- ordered Sn0.5Si0.5O2 (Cmmm): DFT (PBEsol) (remark: without LO-TO splitting) top zone-centre optical mode 826 cm^-1
- SrSi6N8 (Imm2): DFT (PBEsol) (remark: without LO-TO splitting) top zone-centre optical mode 1089 cm^-1
- Rb2NaV3F12 (R-3m): PBE+U heat of formation -3.2 eV per atom
- CaAu2ZrS4 (Pc): SevenNet-l3i5 (machine-learned potential) lowest zone-centre optic mode frequency (negative when imaginary) 31.94 cm^-1